Simulation summary

Formula, Space group, Functional, Result
Cs1 Rb1 Se4 W1, P21/m, r2SCAN+rVV10, shortest W–Se bond length 2.31 Å; shortest Rb–Se bond length 3.41 Å; shortest Cs–Se bond length 3.68 Å
La3 Ru2 Y1, C2/m, r²SCAN, shortest La–Ru bond length 2.62 Å; shortest Y–Ru bond length 2.93 Å
Al1 Mg3 Mo5 Na1 O20, P-1, r²SCAN, shortest Mo–O bond length 1.72 Å; shortest Al–O bond length 1.86 Å; shortest Mg–O bond length 2.01 Å; shortest Na–O bond length 2.25 Å
Mg3Cu4Al7, C2/m, r²SCAN, shortest Cu–Al bond length 2.45 Å; shortest Mg–Cu bond length 2.73 Å
Ga2 Ge1 Se6, C2/c, r2SCAN+rVV10, shortest Ga–Se bond length 2.34 Å; shortest Ge–Se bond length 2.35 Å
C8H12NO5PS2, P21/m, r2SCAN+rVV10, shortest P–S bond length 1.92 Å
Ca1 Cl6 K1 Sb1, P312, r2SCAN+rVV10, shortest Sb–Cl bond length 2.66 Å; shortest Ca–Cl bond length 2.73 Å; shortest K–Cl bond length 3.10 Å
Y4Bi2S9, P-3c1, r2SCAN+rVV10, shortest Y–S bond length 2.69 Å; shortest Bi–S bond length 2.78 Å